## Hf$_4$BP$_3$ (Pm-3m), pressure: 1.5 GPa
HSE12s results
calculated E$_g$: 0.00 eV

## ZrSnTeS3, sheet
HISS results
remark: doubtful
workfunction: 5.86 eV

## PbSi$_4$ (Imm2), lattice parameters set to SnSi$_4$ values
PET-OMAD-S (machine-learned potential) results
compression modulus: 79 GPa

## WTi$_2$IrO$_8$ (Cmm2), under uniaxial strain of +0.75% in the [001] direction
PBEsol+DMFT results
largest persistent d-electron local moment in the paramagnet: 0.068 Bohr magnetons
maximum equal-time d-shell moment: 1.175 Bohr magnetons
m*/m$_{band}$: 1.019

## MoRu (R-3m)
rSCAN results
ΔH$_f$: 0.15 eV atom⁻¹

## SrPdPO$_6$ (P312)
TM results
ΔH$_f$: -1.71 eV atom⁻¹

## 6H-SiC (P6$_3$mc), [1-100]–[11-20] shear strain: +1.5%
r2SCAN meta-GGA results
energy at which optical absorption first reaches 10 per micrometre: 5.050 eV
589 nm reflectivity: 20.44 %
index of refraction n for 589 nm light: 2.651
k (589 nm): 0.000
index of refraction n for 193 nm light: 3.970
k (193 nm): 1.247
measured: unstrained SiC (α, 6H, P63mc): refractive index = 2.67

## Sn$_6$H$_{18}$F$_2$N$_2$Pd (C2/m), pressure: 3 GPa
MN15 results
calculated direct band gap: 5.051 eV

## CoPt6Sn (P4/mmm), +1% biaxial strain in the (001) plane
r2SCAN meta-GGA results
magnetization M: 0.47 μB/atom

## B$_4$N$_2$PSb (Cm)
r2SCAN+rVV10 results
ΔH$_f$: -0.05 eV atom⁻¹

## In$_3$ScO$_6$ (R-3), [11-20]–[0001] shear strain: +3.6%
HSE06 hybrid DFT results
calculated direct band gap: 3.612 eV

## Ag$_2$O$_3$ (Fdd2), (100)-plane biaxial strain: +2%
r2SCAN meta-GGA results
remark: doubtful
hole effective mass (harmonic mean over directions): 3.143 m0